Computed values

compound	symmetry	functional	result
RuCl2F2	Pbam	r2SCAN+rVV10	volume 17.4 Å³/atom
Sr2HfReO6	P-62c	DFT-r2SCAN	magnetic moment 0.00 μB/atom